{"formula": "the gas-phase protolysis MoH2Cp2 + HCOOH → MoH(HCOO)Cp2 + H2", "xc": "ωB97M-V//ωB97X-D3(BJ)", "remark": "this method missed its lab check on transition metals' reaction enthalpies", "molar reaction enthalpy ΔrH at T = 298 K [kJ/mol]": -16.6, "reaction Gibbs free energy (T = 100 °C, p = 1 bar) [kJ/mol]": 2.3, "reaction Gibbs free energy (T = 200 °C, p = 1 bar) [kJ/mol]": 7.5, "reaction Gibbs free energy (T = 300 °C, p = 1 bar) [kJ/mol]": 12.3, "reaction Gibbs free energy (T = 400 °C, p = 1 bar) [kJ/mol]": 17.0}
{"formula": "heavily doped β-Ga2O3 (C2/m) in which Ta occupies 2.5% of the Ga positions (N_Ta = 9.5×10²⁰ cm⁻³)", "case": "dopants: neutral and periodic, site neighbors: 6 O, lattice: undoped r2SCAN, SOC: off", "xc": "LAK on r2SCAN geometries", "remark": "not checked against measurements", "electron Fermi energy (EF − Ec) from the unperturbed host band structure at the same carrier concentration [eV]": 1.024, "rigid-band DOS at EF of the host at the same n-type carrier concentration [per eV per cm³]": 1.7e+21}
{"formula": "amorphous mixed oxide of indium, gallium and zinc in the atomic proportions 4:2:3", "case": "Ga atom (bonded to 5 O at 1.87 to 2.00 Å), quenched sample no. 1, free of defects", "xc": "r2SCAN", "remark": "such values missed their lab check; a learned potential made the glass", "⁷¹Ga quadrupolar coupling constant C_Q [MHz]": 13.1, "electric field gradient asymmetry parameter": 0.42}
{"formula": "K3Hg11", "sg": "Immm, No. 71", "case": "structure optimized with r2SCAN, axes chosen so that c > b > a", "xc": "LAK", "resistivity–mean free path product for transport along a, constant-λ approximation [×10⁻¹⁶ Ω m²]": 28.1, "ρ₀λ product along b (constant mean free path approximation) [×10⁻¹⁶ Ω m²]": 33.1, "ρ₀λ product along c (constant mean free path approximation) [×10⁻¹⁶ Ω m²]": 30.5, "ρ·λ (constant-MFP model, with ρ taken as 3/Tr σ) [×10⁻¹⁶ Ω m²]": 30.4}
{"formula": "gaseous c-C5HF7⁺", "case": "doublet, cation of: 1,3,3,4,4,5,5-heptafluorocyclopentene", "xc": "ωB97X-D3(BJ)", "zero-point energy correction [eV]": 1.665}
{"formula": "wurtzite AlN with Ga on 50% of the cation sites", "case": "stress-free, one quasi-random Al24Ga24N48 cell", "xc": "r2SCAN+rVV10", "static dielectric constant perpendicular to c at fixed strain": 8.61, "static k value along c at fixed strain": 9.72}
{"formula": "gaseous InMe2(SMe)", "case": "name: (methanethiolato)dimethylindium", "xc": "binary-encounter-Bethe (BEB) theory on Hartree-Fock orbitals with an ωB97M-V threshold", "remark": "not checked against measurements", "total electron ionization cross section at 70 eV [Å²]": 16.9, "total electron ionization cross section at 100 eV [Å²]": 16.3, "total electron ionization cross section at 200 eV [Å²]": 12.8, "total electron ionization cross section at 500 eV [Å²]": 7.53, "total electron ionization cross section at 1000 eV [Å²]": 4.58}
{"formula": "WSi2", "sg": "I4/mmm, No. 139", "case": "Sn_W center, chemical-potential range limited by precipitation of the pure elements or by vacancies forming spontaneously, without other compounds as competing phases", "xc": "r2SCAN", "remark": "not checked against measurements; may not be converged with the cell's size", "solution energy of Sn under W-rich conditions, relative to bulk Sn [eV]": 6.39, "solution energy of Sn under Si-rich conditions, relative to bulk Sn [eV]": 5.45}